{"formula": "CaMg2TcN4", "sg": "Pmn21", "xc": "r²SCAN", "formation energy [eV/atom]": -0.80}
{"formula": "rhombohedral Rb2Os3TaO12", "sg": "R-3m", "xc": "r²SCAN", "formation energy [eV/atom]": -1.70}
{"formula": "Rb2TlCd2F7", "sg": "I4/mmm", "xc": "r²SCAN", "formation energy [eV/atom]": -2.55}
{"formula": "tetragonal CsTl2MnCl5", "sg": "I4/mcm", "xc": "r²SCAN+U+rVV10", "formation energy [eV/atom]": -1.59}
{"formula": "hexagonal Hf5Ge3", "sg": "P63/mcm", "xc": "r²SCAN", "formation energy [eV/atom]": -0.74}
{"formula": "trigonal Ca3Ag2Sn", "sg": "P-3m1", "xc": "r²SCAN", "formation energy [eV/atom]": -0.48}
{"formula": "BaSb2O6", "sg": "Fddd", "xc": "r²SCAN", "formation energy [eV/atom]": -2.02}
{"formula": "tetragonal FeCoIr2", "sg": "I4/mmm", "xc": "r²SCAN", "formation energy [eV/atom]": -0.05}
{"formula": "trigonal CsSrUBr6", "sg": "P-31c", "xc": "r²SCAN+U", "formation energy [eV/atom]": -2.07}
{"formula": "tetragonal FeNiPt2", "sg": "P4/mmm", "xc": "r²SCAN", "formation energy [eV/atom]": -0.30}
{"formula": "cubic NiHfF6", "sg": "Fm-3m", "xc": "r²SCAN+U", "formation energy [eV/atom]": -3.40}
{"formula": "K3NaU2S6", "sg": "C2/m", "xc": "r²SCAN+rVV10", "formation energy [eV/atom]": -1.74}
{"formula": "cubic DyMg", "sg": "Pm-3m", "xc": "r²SCAN", "formation energy [eV/atom]": -0.10}
{"formula": "monoclinic AgReCl6", "sg": "C2/m", "xc": "r²SCAN+rVV10", "formation energy [eV/atom]": -0.79}
{"formula": "rhombohedral La2MgNbO6", "sg": "R-3", "xc": "r²SCAN", "formation energy [eV/atom]": -3.33}
{"formula": "orthorhombic La2PmCuS5", "sg": "Cmc21", "xc": "r²SCAN", "formation energy [eV/atom]": -2.11}
{"formula": "orthorhombic Sr3Pd3In8", "sg": "Immm", "xc": "r²SCAN", "formation energy [eV/atom]": -0.60}
{"formula": "Sc4Ni3Au", "sg": "R-3m", "xc": "r²SCAN", "formation energy [eV/atom]": -0.54}
{"formula": "tetragonal La2VPt3Si4", "sg": "P-4m2", "xc": "r²SCAN", "formation energy [eV/atom]": -1.08}
{"formula": "tetragonal La4PdPt", "sg": "P4/mcc", "xc": "r²SCAN", "formation energy [eV/atom]": -0.66}
{"formula": "trigonal NaTlGeF6", "sg": "P312", "xc": "r²SCAN", "formation energy [eV/atom]": -2.67}
{"formula": "orthorhombic YbMgPd", "sg": "Pnma", "xc": "r²SCAN", "formation energy [eV/atom]": -0.67}
{"formula": "monoclinic Ag3RuBr7", "sg": "Cm", "xc": "r²SCAN+rVV10", "formation energy [eV/atom]": -0.34}
{"formula": "cubic Sc6ZrSe8", "sg": "Fm-3m", "xc": "r²SCAN", "formation energy [eV/atom]": -1.83}